Crystal & Case & Functional & Remark & Result \\
\hline
hydroxylated alpha-Al₂O₃ (0001) carrying 15.3 × 10¹⁴ bridging OH/cm² & band of the umbrella of CH3 bonded to Al (the higher in wavenumber of 2 such; 4 modes per cell) at the reacting site after the step O-SiMe3* + Al2Me6 → O-Al2Me5* + SiMe4 (earlier: SiMe3(NMe2) binds at O-H and loses NMe2 as HNMe2), computational cell 1.4 nm² in area & r²SCAN+rVV10 & such values missed their lab check in r2SCAN+rVV10; the product may have lower forms & ν̃_harm of the band's lowest-wavenumber component 1193 1/cm; max. harmonic freq. in the band 1230 1/cm; harmonic wavenumber ν̃ probed by a surface-normal electric field 1216 1/cm; harmonic wavenumber ν̃ probed by an in-plane electric field 1197 1/cm \\
adsorbate-free Ir(111) & band of the symmetric N-C stretch of CH3 bonded to N (4 modes per cell) at the reacting site after the step Hf(NMe2)4 → Hf(NMe2)3* + NMe2*, computational cell 1.0 nm² in area & r²SCAN+rVV10 & such values missed their lab check in r2SCAN+rVV10; the product may have lower forms & ν̃_harm of the band's lowest-wavenumber component 910 1/cm; max. harmonic freq. in the band 963 1/cm \\
trimethylsilylated α-cristobalite SiO₂(101) (2.4 OSiMe3/nm², 2.4 OH/nm²) & band of the antisymmetric deformation of CH3 bonded to Si (10 modes per cell) at the reacting site after the step O-H* + SiMe3(NMe2) → O-SiMe3* + HNMe2, computational cell 1.6 nm² in area & r²SCAN+rVV10 & such values missed their lab check in r2SCAN+rVV10; one of several forms of this termination; the product may have lower forms & ν̃_harm of the band's lowest-wavenumber component 1425 1/cm; max. harmonic freq. in the band 1462 1/cm; harmonic wavenumber ν̃ probed by a surface-normal electric field 1452 1/cm; harmonic wavenumber ν̃ probed by an in-plane electric field 1442 1/cm \\
bare (110) surface of GaAs & band of the antisymmetric C-H stretch of CH3 bonded to Si (6 modes per cell) at the reacting site after the step SiMe3(NMe2) → SiMe3* + NMe2*, computational cell 1.4 nm² in area & r²SCAN+rVV10 & the product may have lower forms & ν̃_harm of the band's lowest-wavenumber component 3070 1/cm; max. harmonic freq. in the band 3124 1/cm; harmonic wavenumber ν̃ probed by a surface-normal electric field 3082 1/cm; harmonic wavenumber ν̃ probed by an in-plane electric field 3092 1/cm \\
Si(100)-(2×1) with coadsorbed NH₂ and H (one pair per dimer, all NH₂ along one edge of the dimer row) & band of the bend of SiH bonded to three Si (6 modes per cell) at the reacting site after the step N-H* + HfCl4 → N-HfCl3* + HCl, computational cell 1.2 nm² in area & r²SCAN+rVV10 & the product may have lower forms & ν̃_harm of the band's lowest-wavenumber component 596 1/cm; max. harmonic freq. in the band 653 1/cm \\
Ge(100)-(2×1) with coadsorbed OH and H (one pair per dimer, all OH along one edge of the dimer row) & band of the N-C stretch of CH2 bonded to C and N (mixed with the C-C stretch of CH3 bonded to C; rock of CH3 bonded to C; 2 modes per cell) at the reacting site after the step O-H* + Hf(NEtMe)4 → O-Hf(NEtMe)3* + HNEtMe, computational cell 1.3 nm² in area & r²SCAN+rVV10 & the product may have lower forms & ν̃_harm of the band's lowest-wavenumber component 888 1/cm; max. harmonic freq. in the band 893 1/cm \\
adsorbate-free Ru(0001) & band of the bend of CH bonded to two C and Ru (mixed with the C-C stretch of CH bonded to two C and Ru; the 2nd highest in wavenumber of 7 such; 2 modes per cell) at the reacting site after the step C5H5* → C5H4* + H* (earlier: Cp is adsorbed alone), computational cell 1.0 nm² in area & r²SCAN+rVV10 & such values missed their lab check in r2SCAN+rVV10; the product may have lower forms & ν̃_harm of the band's lowest-wavenumber component 1231 1/cm; max. harmonic freq. in the band 1245 1/cm \\
NH₂/NH-terminated β-Si₃N₄(0001) (6.0 NH₂ nm⁻², 6.0 NH nm⁻²) & band of the rock of CH3 bonded to N (mixed with the rock of CH3 bonded to C; the higher in wavenumber of 2 such; 2 modes per cell) at the reacting site before the step N-Hf(NH2)(NEtMe)2* + NH3 → N-Hf(NH2)2(NEtMe)* + HNEtMe (earlier: Hf(NEtMe)4 binds at N-H and loses NEtMe as HNEtMe, then NH3 replaces the grafted group's NEtMe with NH2, releasing HNEtMe), computational cell 1.5 nm² in area & r²SCAN+rVV10 & such values missed their lab check in r2SCAN+rVV10 & ν̃_harm of the band's lowest-wavenumber component 1229 1/cm; max. harmonic freq. in the band 1237 1/cm \\
amorphous InGaZnO₄ surface model (OH coverage = 6.9 nm⁻²) & band of the Si-H stretch of SiH2 bonded to two O (2 modes per cell) at the reacting site after the step O-SiH2(NHtBu)* + H2O → O-SiH2(OH)* + tBuNH2 (earlier: SiH2(NHtBu)2 binds at O-H and loses NHtBu as tBuNH2), computational cell 1.2 nm² in area & r²SCAN+rVV10 & such values missed their lab check in r2SCAN+rVV10; one small patch, and a learned potential made the glass; the product may have lower forms & ν̃_harm of the band's lowest-wavenumber component 2213 1/cm; max. harmonic freq. in the band 2240 1/cm; harmonic wavenumber ν̃ probed by a surface-normal electric field 2216 1/cm; harmonic wavenumber ν̃ probed by an in-plane electric field 2223 1/cm \\
saturated GaN(10-10) with one Ga–NH₂ bond per topmost Ga and one N–H bond per topmost N & band of the rock of CH3 bonded to Si (the highest in wavenumber of 3 such; 3 modes per cell) at the reacting site after the step N-H* + SiMe3(NMe2) → N-SiMe3* + HNMe2, computational cell 1.0 nm² in area & r²SCAN+rVV10 & the product may have lower forms & ν̃_harm of the band's lowest-wavenumber component 822 1/cm; max. harmonic freq. in the band 841 1/cm; harmonic wavenumber ν̃ probed by a surface-normal electric field 840 1/cm; harmonic wavenumber ν̃ probed by an in-plane electric field 835 1/cm \\